DFT results

When tetragonal BrCl5Cs2Mn (I4mm) is calculated with r2SCAN0, the theoretical electronic band gap is 2.49 eV.
We ran r2SCAN meta-GGA on orthorhombic S2Se3Zn5 (Imm2) (-1.2% uniaxial strain along [010]) and found that its wavenumber of the lowest-lying optical phonon at the Brillouin zone centre (negative if imaginary) is 55.11 cm^-1, its average high-frequency dielectric constant is 6.011 and its zero-frequency electronic refractive index (directional average) is 2.452.
We ran SG4 on GaAlS2Se (Cm) (+0.5% biaxial strain in the (100) plane) and found that its wavenumber of the lowest-lying optical phonon at the Brillouin zone centre (negative if imaginary) is 81.38 cm^-1, its average high-frequency dielectric constant is 6.081 and its zero-frequency electronic refractive index (directional average) is 2.466.
When hexagonal NiPSr (P-6m2) is calculated with HISS, the wavenumber of the lowest-lying optical phonon at the Brillouin zone centre (negative if imaginary) is 133.2 cm^-1.
We ran SevenNet-l3i5 (machine-learned potential) on cubic AlRh2Sc (Fm-3m) (remark: without LO-TO splitting) and found that its top zone-centre optical mode is 270 cm^-1.
When YPt4Ag (F-43m) is calculated with PET-MAD-S 1.6 (machine-learned potential), the wavenumber of the lowest-lying optical phonon at the Brillouin zone centre (negative if imaginary) is 48.26 cm^-1.
When orthorhombic HfNi4Si4Ta (Cmmm) is calculated with GGA-PBEsol (remark: without LO-TO splitting), the top zone-centre optical mode is 546 cm^-1.
We ran r2SCAN meta-GGA on hexagonal GeNZr2 (P63/mmc) and found that its ρ(300 K) is 24.8 micro-ohm cm.
We ran HSE06 hybrid DFT on tetragonal CGe2Pt3Zr3 (I-4m2) and found that its conduction-band effective mass is 0.23 m_0.
We ran MGGAC on monoclinic Hf3Se8Ti (C2/m) and found that its theoretical electronic band gap is 0.30 eV.
When CuAgHgSnS4 (I-4) (+1.5% biaxial strain in the (001) plane) is calculated with r2SCAN meta-GGA (remark: without LO-TO splitting), the top zone-centre optical mode is 328 cm^-1.
When trigonal GeMg4O8Si (P3m1) is calculated with GGA-PBEsol, the wavenumber of the lowest-lying optical phonon at the Brillouin zone centre (negative if imaginary) is 133.2 cm^-1, the average high-frequency dielectric constant is 3.051, the zero-frequency electronic refractive index (directional average) is 1.747 and the optical anisotropy Δn (n_e − n_o) is 0.048.